Simulation summary

* ordered Mg0.125Zn0.875Se in F-43m, No. 216, In at the Zn position (In_Zn), ordered alloy, Wyckoff position 4b, coordinated by 4 Se at an average distance of 2.47 Å: HSE shortest In–Se separation, defect charge +1 2.60 Å, distance of the In atom from the lattice site, charge +1 0.01 Å